[PET-OMat-S (machine-learned potential)] tetragonal YScN₂ (space group No. 123): formation energy per atom = -1.8 eV atom⁻¹
[PBE+D3(BJ)] (001) fcc Cu surface, d_slab = 10.7 Å: specific surface energy = 2.4 J m⁻² [experimental value: Cu (Fm-3m): mean surface energy = 1.7 J/m² (approximate, solid-vapour)]
[r2SCAN] tetragonal gamma-LiAlO₂: hole eff. mass (directional harmonic avg.) = 2.529 mₑ
[LAK] (100) trirutile MgBi₂O₆ surface, d_slab = 4.9 Å (remark: doubtful: it includes the strain energy of another functional's geometry): specific surface energy = 1.2 J m⁻²
[PET-OMat-S (machine-learned potential)] tetragonal Zr₃InCN₃ (space group No. 123): cell volume per atom = 13 A^3/atom
[PBE] (100) MnP-type NiSi surface (space group No. 62), d_slab = 13.0 Å: average distance from each atom to its closest neighbor = 2.287 Å, extent of the slab's atomic coordinates along the surface normal = 12.09 Å, smallest interatomic separation = 2.242 Å
[optB88-vdW] Al3GaP4 (space group P-43m): cell volume per atom = 21 A^3/atom
[PBE+D3] Na6SbBi (space group P-6m2), (11-20) surface, 10.9 Å film: E_vac − E_CBM = 2.6 eV